DFT results

COOH adsorbed on Ru(10-15) precovered with 1.8 (Cp) per nm², 1.69 nm² cell | r2SCAN+rVV10//rev-vdW-DF2 (remark: the same calculation in rev-vdW-DF2 missed its lab check on clean surfaces) | formation energy (against H2O(g), CH4(g) and H2(g)): 0.71 eV
interstitial H near the interfaces of the ZrO2/SiO2 stack on Si(001), 2.0 Å into the amorphous ZrO2 from interface 3, the second interface of SiO2 with ZrO2, bonded to 1 O at charge +1, bonded to 2 Zr at charge -1, Fermi level at the VBM of Si, against H2 molecules | r2SCAN (remark: one site in one model; not checked against measurements) | formation energy (charge +1): 0.19 eV
PH2 adsorbed on Al/Cu-terminated η2-CuAl(001) (axes b < c < a) | rev-vdW-DF2 (remark: this method missed its lab check) | formation energy (against PH3(g) and H2(g)): -1.26 eV
oxygen interstitial close to the amorphous HfO2/amorphous In2O3 interface, 2.9 Å into the amorphous In2O3 from interface 2, bonded to 1 Hf + 2 In at charge +1, bonded to 4 In at charge -2, Fermi level at the VBM of amorphous In2O3, against O2 molecules | HISS (remark: one site in one model; not converged with the cell's size; not checked against measurements) | formation energy (charge -2): 5.48 eV
Al(CH3)2Cp adsorbed on Al-terminated Ni2Al3(10-11) | RPBE//rev-vdW-DF2 (remark: the same calculation in rev-vdW-DF2 missed its lab check; an adsorbate's ring lies on the surface, and has nearly left its metal) | formation energy (against Al(CH3)2Cp(g)): -0.40 eV | formation energy (against Al(s), CH4(g) and H2(g)): 7.41 eV
V_O in amorphous In-Sn-O (In:Sn = 5:1 at. ratio), averaged over sites, EF = CBM, ½O2 reference | DD-PBE0 (remark: a learned potential made the glass; not checked against measurements) | formation energy (charge +2): 2.11 eV
SiH3 adsorbed on the N(CH3)2-precovered Si-terminated TaSi2(10-12) surface (3.9 N(CH3)2/nm²), periodic surface cell of 1.53 square nanometres | optB88-vdW//rev-vdW-DF2 (remark: the same calculation in rev-vdW-DF2 missed its lab check on clean surfaces; the surface itself rearranges; the layer rearranges into a higher form than its reference, and a lower one may exist) | formation energy (against SiH4(g) and H2(g)): -0.21 eV | change in adsorption energy from the clean surface (positive if weaker): 0.61 eV
CCHCHCHC adsorbed on the Al/Co-terminated (110) surface of CoAl precovered with Al at 13.2 nm⁻², periodic surface cell of 0.91 square nanometres | RPBE//rev-vdW-DF2 (remark: the same calculation in rev-vdW-DF2 missed its lab check on clean surfaces) | formation energy (against CH4(g) and H2(g)): 7.30 eV | change in adsorption energy from the clean surface (positive if weaker): 1.24 eV
RuH(PF3) adsorbed on CsCl-type RuSi(110), Ru/Si termination, Si precoverage 12.3 nm⁻², periodic surface cell of 0.97 square nanometres | r2SCAN+rVV10//rev-vdW-DF2 (remark: the same calculation in rev-vdW-DF2 missed its lab check on clean surfaces; the surface itself rearranges) | formation energy (against Ru(s), HF(g), PH3(g) and H2(g)): -3.96 eV | change in adsorption energy from the clean surface (positive if weaker): -1.58 eV
Nb_Hf defect near the interface between amorphous HfO2 and the amorphous InGaZn4O7 beneath it, 0.8 Å into the amorphous HfO2 from interface 1, at a site bonded to 5 O, Fermi level at the VBM of amorphous InGaZn4O7, against bcc Nb and hcp Hf | r2SCAN (remark: one site in one model; includes a wider rearrangement of the stack; not checked against measurements) | formation energy (charge +1): -0.29 eV
Ni(111) with adsorbed Ni(CO)3 | optB88-vdW//rev-vdW-DF2 (remark: the same calculation in rev-vdW-DF2 missed its lab check; some starts fell apart, so it may be short-lived) | formation energy (against Ni(s), CH4(g), H2O(g) and H2(g)): 3.37 eV
Zn replacing Si near the amorphous SiO2/amorphous InGaZnO4 interface (structural model 2), 1.9 Å into the amorphous SiO2 from interface 2, at a site bonded to 4 O, Fermi level at the VBM of amorphous InGaZnO4, against hcp Zn and Si | r2SCAN (remark: one site in one model; includes a wider rearrangement of the stack; not converged with the cell's size; not checked against measurements) | formation energy (charge -2): 9.01 eV
chlorine interstitial defect in a-Ga-Zn-O, Ga/Zn = 5/1, averaged over sites, EF = CBM, ½Cl2 reference | HISS (remark: a learned potential made the glass; not checked against measurements) | formation energy (charge -1): -1.69 eV
NH2 on Ir(211) with 1.6 hfac nm⁻² preadsorbed, 1.82 nm² cell, hfac: hexafluoroacetylacetonate | optB88-vdW//rev-vdW-DF2 (remark: the same calculation in rev-vdW-DF2 missed its lab check on clean surfaces) | formation energy (against NH3(g) and H2(g)): -1.38 eV
F_O defect in a-In-Ga-O (In/Ga = 1/1), O position with first-shell Ga at 1.90, 1.92 Å and In at 2.24 Å in the undefected host, EF at the CB minimum, (1/2)F2 and (1/2)O2 as energy references | DD-PBE0 (remark: a learned potential made the glass; not checked against measurements; one site in one model; may include the glass's own relaxation) | formation energy (charge +1): -0.56 eV
CH3C(CH)CH adsorbed on the Al/Cu-terminated (101) surface of θ-CuAl2 | r2SCAN+rVV10//rev-vdW-DF2 (remark: the same calculation in rev-vdW-DF2 missed its lab check; the surface itself rearranges) | formation energy (against CH4(g) and H2(g)): 4.51 eV